Calculated properties

crystal, symmetry, case, method, remark, calculated energy band gap [eV], experimental value
Zn2TlKF6, Fm-3m, -, PBE0, -, 6.41, -
chalcopyrite ZnSiAs2, I-42d, at 3 GPa, DFT (LDA), -, 0.96, "ZnSiAs2 (chalcopyrite, I-42d) at ambient pressure: band gap 1.7 eV (300 K, direct)"
Al4C2SSe, I-4, -, TM, -, 1.46, -
Cs2FeCdC6N6, Fm-3m, at 2 GPa, M11, -, 10.22, -
Sc3CuO6, P-1, +1.5% biaxial strain in the (010) plane, DFT-PBEsol, doubtful: two programs disagree under PBEsol, 0.68, -
AlHf2C, R3m, on the lattice of Hf2GaC, DFT-r2SCAN, -, 0.00, -
SnZrHfC, P63mc, -, DFT-HSE06, -, 0.00, -
AgSrO2, P4/mmm, -, HSEsol+SOC, -, 0.00, -